[r²SCAN] Ge4 Pb3 Si1 Sn8 in P3m1: formation enthalpy = 0.15 eV/atom
[MACE-MPA-0 (machine-learned potential)] C1 Hf1 Si1 Zr1 in Pmc2_1: formation enthalpy = -0.39 eV/atom
[GGA-PBEsol] cubic Ag2O in Pn-3m: cell parameter a = 4.704 Å, mass per unit volume = 7.396 g cm⁻³, mean distance to the closest neighbouring atom = 2.037 Å, minimum distance between any two atoms = 2.037 Å [measured: a = 4.73 Å (cuprite type), density 7.22 g/cm³ (cubic, 298 K)]
[GGA-PBE] rutile (titania), (101) surface, 5.0-Å-thick slab: surface formation energy = 0.79 J/m^2 [measured: TiO2 (rutile, P42/mnm): mean surface energy 2.2 J/m² (anhydrous surface)]
[PW91] lithium gallium sulfide (LiGaS2) in P-3m1, (10-10) surface, 12.2-Å-thick slab: VBM depth below vacuum = 6.31 eV
[mBJ] Ag4 O1 S7 Si2 Zn2 in P1: theoretical Eg = 2.85 eV
[r2SCAN+rVV10] Hf1 S1 Se1 in C2/m, 2D sheet, layer count 3: theoretical minimum direct energy gap = 1.156 eV
[GGA-PBE] Cu3Ti-type Cu3Sn (100), 8.5-Å-thick slab (remark: doubtful: it includes the strain energy of another functional's geometry): surface formation energy = 1.00 J/m^2
[rSCAN] Fe4PbAs in P4mm: magnetic moment = 1.76 μ_B/atom
[r²SCAN] Ge1 Sb2 Se2 Te2 (10-11) in R-3m, 3.5-Å-thick slab: work function Φ = 4.87 eV
[rev-vdW-DF2] HfZrSe3Te in P3m1, Bi substituting for Te, 1 in 4: substitution energy = 1.42 eV
[r²SCAN] rhombohedral LaCuO3 (11-20), 8.2-Å-thick slab: theoretical Eg = 0.00 eV